Computed values

At the r2SCAN+U level, orthorhombic FeSbO₄ (Cmmm, orthorhombic) shows a gain of a spin spiral over the lowest collinear order of 0.2 meV per magnetic atom.